Calculated properties

VIrGe (Pnma) by DFT (r2SCAN) -> formation energy -0.47 eV/atom
CsBiPtO3 (C2/m, monoclinic) by DFT (r2SCAN) -> formation energy -1.03 eV/atom
MgPdAl (P4/nmm, tetragonal) by DFT (r2SCAN) -> formation energy -0.47 eV/atom
KTaSiO5 (Cm, monoclinic) by PBE0 -> formation energy -2.82 eV/atom
ZnC2N4H2 (Pnnm, orthorhombic) by r2SCAN+rVV10 -> formation energy -0.06 eV/atom
CsClF (I4/mmm) by hybrid DFT (HSE06) -> formation energy -1.85 eV/atom
ScCuSi (Pnma, orthorhombic) by r2SCAN+rVV10 -> formation energy -0.70 eV/atom
ScO (Fm-3m, cubic) by r2SCAN+rVV10 -> formation energy -3.19 eV/atom